First-principles data

| crystal | space group | functional | result |
|---|---|---|---|
| Ba13Sr3 | Amm2 | DFT (r2SCAN) | magnetisation μ0M 0.005 T |
| ScAgAl | P-6m2 | DFT (r2SCAN) | magnetisation μ0M 0.053 T; Fermi-level spin polarization 37 % |
| Sc4IrZn3 | P4/mmm | DFT (r2SCAN) | magnetisation μ0M 0.004 T; Fermi-level spin polarization 3 % |
| SrCaNi10 | Pmmm | DFT (r2SCAN) | magnetisation μ0M 0.37 T; Fermi-level spin polarization -70 % |